## W₃MoS₂Te₆ (Pmm2), Sc substituting for W (site 3 of 3), on 1 of 6 sublattice sites
DFT (LDA) results
remark: doubtful: it includes the strain energy of another functional's geometry
substitution energy: -0.83 eV

## In₃Ga₄AlSb₈ (Pm), Ge substituting for Sb (site 1 of 8), on 1 of 16 sublattice sites
DFT-PBEsol results
substitution energy: 0.53 eV

## Y₂Zn₂In (P4/mbm), La substituting for Y, on 1 of 12 sublattice sites
r2SCAN+D3(BJ) results
substitution energy: 0.39 eV

## MgCuVO₄ (Cmcm), P substituting for O (4-fold site), on 1 of 16 sublattice sites
hybrid DFT (HSE06) results
substitution energy: 5.31 eV

## LaGa₃ (P6₃/mmc), Si substituting for Ga, on 1 of 18 sublattice sites
DFT (r2SCAN) results
substitution energy: 0.25 eV

## Cu₂CdSiSe₄ (Pmn2₁), Te substituting for Cu, on 1 of 8 sublattice sites
hybrid DFT (HSE06) results
substitution energy: 2.65 eV

## Fe₂NiP (P1), Os substituting for Fe (next to 7 Fe, 3 Ni and 4 P), on 1 of 16 sublattice sites
DFT-PBEsol results
remark: doubtful: it relaxed to a cell whose proportions differ from the given one's by over 8%
substitution energy: 1.10 eV

## InAlBP₃ (P3m1), Ge substituting for P (next to 1 B), on 1 of 27 sublattice sites
r2SCAN+SOC results
substitution energy: 2.34 eV

## Hf₂Nb₂TiC₅ (R3m), W substituting for Ti, on 1 of 4 sublattice sites
vdW-DF2 results
remark: doubtful: it includes the strain energy of another functional's geometry
substitution energy: 1.76 eV

## Zr₆CoSn₂ (P6̄2m), Sc substituting for Zr (13-fold site), on 1 of 18 sublattice sites
DFT-PBEsol results
substitution energy: -0.01 eV

## Sr3CaAg4 (P4/mmm), Pb substituting for Ag, 1 in 16
r2SCAN+SOC results
remark: doubtful: it includes the strain energy of another functional's geometry
substitution energy: -1.19 eV

## InGa3Al4As8 (Cm), Se substituting for As (site 5 of 8), 1 in 24
r2SCAN+D3(BJ)+SOC results
remark: doubtful: it includes the strain energy of another functional's geometry
substitution energy: 0.69 eV